Simulation summary

According to HSE06, the (Ge_Zr + La_Zr) complex in monoclinic ZrO2 (P2_1/c) (0 charge state, S = 1/2, symmetry close to C1) (remark: a lower, rearranged state exists) has a net spin on all the Ge atoms of 0.00 electrons, a net spin on all the La atoms of 0.01 electrons, a net spin on all the O atoms of 1.03 electrons and a net spin on all the Zr atoms of -0.03 electrons.